DFT results

Calculations on the N_O–Si_La pair in hexagonal La2O3 (space group P-3m1) (charge +2, at a 4-fold site of O, C1 symmetry, atom: the defect's Si, with 3 O and 1 N as neighbours) with r2SCAN meta-GGA yield a single-atom (Einstein) wavenumber (stiffest axis, with all other atoms held) of 644 cm-1, a single-atom (Einstein) wavenumber (middle axis, with all other atoms held) of 591 cm-1 and a single-atom (Einstein) wavenumber (softest axis, with all other atoms held) of 556 cm-1. Calculations on B on C's site next to B on Si's site in 3C-SiC (space group F-43m) (3C polytype, charge 0, C3v symmetry, atom: the defect's B nearest to C, with 3 C as neighbours) with r2SCAN meta-GGA yield a single-atom (Einstein) wavenumber (stiffest axis, with all other atoms held) of 733 cm-1, a single-atom (Einstein) wavenumber (middle axis, with all other atoms held) of 730 cm-1 and a single-atom (Einstein) wavenumber (softest axis, with all other atoms held) of 590 cm-1. With r2SCAN meta-GGA, we obtain for the H_i–H_i pair in o-HfO2 (space group Pca2_1) (charge -2, C1 symmetry, atom: the defect's H with the shorter distance to its nearest Hf, with 3 Hf, 4 O and 1 H as neighbours) a single-atom (Einstein) wavenumber (stiffest axis, with all other atoms held) of 1687 cm-1, a single-atom (Einstein) wavenumber (middle axis, with all other atoms held) of 1290 cm-1 and a single-atom (Einstein) wavenumber (softest axis, with all other atoms held) of 919 cm-1. Calculations on the Al_Ge–N_O pair in rutile GeO2 (space group P4_2/mnm) (charge +4, C1 symmetry, atom: the defect's N, with 2 O as neighbours) with r2SCAN meta-GGA (remark: the defect has a further local mode, which wasn't calculated; further local modes may be missing) yield a single-atom (Einstein) wavenumber (stiffest axis, with all other atoms held) of 972 cm-1, a single-atom (Einstein) wavenumber (middle axis, with all other atoms held) of 951 cm-1 and a single-atom (Einstein) wavenumber (softest axis, with all other atoms held) of 432 cm-1.